1. orthorhombic NbZrO4 (Cmmm): r2SCAN mean Bader charge (Zr) 2.69 e, mean Bader charge (Nb) 2.56 e, mean Bader charge (O) -1.31 e
2. tetragonal Zn2Pd9Ta (P4/mmm): r2SCAN mean Bader charge (Ta) 1.67 e, mean Bader charge (Pd) -0.31 e, mean Bader charge (Zn) 0.54 e
3. trigonal OsBaTeO6 (P312): r2SCAN mean Bader charge (Ba) 1.72 e, mean Bader charge (Os) 2.10 e, mean Bader charge (Te) 3.16 e, mean Bader charge (O) -1.16 e
4. orthorhombic SnCo2Zr2 (Cmmm): r2SCAN mean Bader charge (Zr) 1.43 e, mean Bader charge (Co) -1.00 e, mean Bader charge (Sn) -0.86 e
5. orthorhombic Sc4BaO6 (Cmcm): r2SCAN mean Bader charge (Ba) 1.47 e, mean Bader charge (Sc) 1.85 e, mean Bader charge (O) -1.48 e
6. tetragonal Ca2BN2 (I4/mmm): r2SCAN mean Bader charge (Ca) 1.45 e, mean Bader charge (B) 2.05 e, mean Bader charge (N) -2.41 e
7. triclinic Sm2ZnS2O14Te2 (P-1): r2SCAN mean Bader charge (Sm) 2.33 e, mean Bader charge (Zn) 1.42 e, mean Bader charge (Te) 2.41 e, mean Bader charge (S) 4.09 e, mean Bader charge (O) -1.36 e
8. triclinic C10H10Cl2N2 (P-1): r²SCAN+rVV10 mean Bader charge (C) 0.25 e, mean Bader charge (H) 0.05 e, mean Bader charge (N) -1.30 e, mean Bader charge (Cl) -0.24 e